At the ωB97X-D3(BJ) level, gaseous RhCp(NCMe)⁺ (doublet, rearranged, cation of: (acetonitrile)(cyclopentadienyl)rhodium) shows a q_Hirshfeld(Rh) of 0.47 e and a Hirshfeld ρ_s(Rh) of 0.70.